In₃BP₂Sb₂ (Cm)
functional: OFR2
mean atomic volume: 25.4 A^3/atom